Simulation summary

At the rev-vdW-DF2 level, the surface reaction IrCl(CO)$_3$(ads) → Ir(CO)$_3$(ads) + Cl(ads) on Al/Ir-terminated IrAl(110) initially covered with 7.8 H adatoms per nm² (surface cell area 1.02 nm²) shows a d(Ir–Cl) at the transition state for the bond being cleaved of 3.87 Å, a modulus of the imaginary harmonic frequency of the transition structure on a rigid slab of 50 cm^-1, a net QTAIM charge on the adsorbate in the transition state of -1.26 e and a zero-point energy contribution to the forward activation barrier of -0.01 eV.